{"formula": "Ag2Rb2TeS", "sg": "Pmma", "xc": "HSE06+D3", "magnetic moment per atom [μB/atom]": 0.0}
{"formula": "ordered HfSb0.5As0.5", "sg": "P6_3/mmc", "xc": "r2SCAN", "magnetic moment per atom [μB/atom]": 0.0}